Computed values

Within BEEF-vdW, the (101) surface of La9Ga4 [I4/m] (9.3 Å film) (remark: doubtful: it includes the strain energy of another functional's geometry) is found to have a surface energy σ of 0.89 J/m^2.

Within HSEsol, the (0001) face of Ag3CuIn3 [No. 194] (11.2 Å thick film) (remark: doubtful: it includes the strain energy of another functional's geometry) is found to have a surface energy σ of 0.87 J/m^2.

Within r²SCAN, the (10-10) surface of Pt3Pd2Cu [P-3m1] (9.4 Å film) is found to have a surface energy σ of 1.88 J/m^2.

The (1 1 0) face of Ta3NbC [No. 12] (6.3 Å thick film) was studied in PET-OMat-S (machine-learned potential), where its surface energy σ equals 2.86 J/m^2.

Within HSE06, the (110) surface of CuInSn [F-43m] (8.9 Å film) (remark: doubtful: it includes the strain energy of another functional's geometry) is found to have a surface energy σ of 0.57 J/m^2.

Within PBEsol, the (100) surface of BaScSn [P4/nmm] (5.0 Å film) is found to have a surface energy σ of 0.78 J/m^2.

Within PBEsol, the (1 1 0) face of MgGa2 [No. 139] (4.3 Å thick film) is found to have a surface energy σ of 0.68 J/m^2.

The (1 1 0) face of MnFe4Ni5 [No. 83] (3.9 Å thick film) was studied in PBEsol, where its surface energy σ equals 2.89 J/m^2.

Within PBEsol, the (0 0 1) face of PtBiS [No. 198] (9.4 Å thick film) is found to have a surface energy σ of 0.51 J/m^2.

The (1 0 0) face of NdRh2P2 [No. 129] (4.1 Å thick film) was studied in PBEsol, where its surface energy σ equals 1.39 J/m^2.

The (1 1 0) face of Heusler TiCo2Si (6.0 Å thick film) was studied in PBEsol, where its surface energy σ equals 2.10 J/m^2.

The (0 1 0) face of Cd4ZnSeTe4 [No. 8] (8.9 Å thick film) was studied in LDA (remark: doubtful: it includes the strain energy of another functional's geometry), where its surface energy σ equals 0.42 J/m^2.